Simulation summary

## 2-atom gold cluster adsorbed on the α-cristobalite SiO$_{2}$(101) surface bearing 2.4 trimethylsiloxy and 2.4 OH groups per nm², no reaction with the surface
rev-vdW-DF2 results
remark: the same calculation in r2SCAN+rVV10 missed its lab check; may include a change of the surface itself; an atom lies within the surface
heaped or upright minus flat-lying energy difference: 0.27 eV

## adsorbed iron cluster of 4 atoms on clean MgO(100), no reaction with the surface
r2SCAN+rVV10 results
remark: this method missed its lab check; a larger cell may hold a lower, longer shape
heaped or upright minus flat-lying energy difference: 0.01 eV